Calculated properties

interface-adjacent O vacancy for o-HfO2(100) on a-SiO2, 0.3 Å into the orthorhombic HfO2 from interface 2, at a site bonded to 2 Hf + 1 Si / r2SCAN meta-GGA (remark: one site in one model; shallow levels aren't counted; the defect moves or rebonds away from this site) / stable charge with the Fermi level at the VBM of orthorhombic HfO2 2 e / stable charge with the Fermi level at the CBM of orthorhombic HfO2 -2 e